(0001)-oriented hexagonal Pu2O3 surface, film thickness 11.7 Å by vdW-DF2 (remark: doubtful: it includes the strain energy of another functional's geometry) => surface energy 0.57 J/m²